DFT results

formula & space group & case & functional & remark & top optical phonon [cm-1] \\
\hline
PdSn2 & Fm-3m & +1.5% uniaxial strain along [001] & DFT-PBEsol & without LO-TO splitting & 143 \\
tetragonal CoFe2Ge & P4/mmm & - & DFT-r2SCAN & doubtful; without LO-TO splitting & 279 \\
hexagonal ScSe2Tl & P6_3/mmc & - & DFT-PBEsol & without LO-TO splitting & 288 \\
Pt4NiPd3Si4 & I-42m & - & DFT-PBEsol & without LO-TO splitting & 463 \\